formula; space group; case; theory; remark; substitution energy [eV]
B2 ruthenium monosilicide; -; silver at the ruthenium position, substitution level 1/16; PBEsol; -; 3.7
Pd2Au; I4/mmm, No. 139; zirconium at the gold position, substitution level 1/9; BEEF-vdW; doubtful: it includes the strain energy of another functional's geometry; -3.4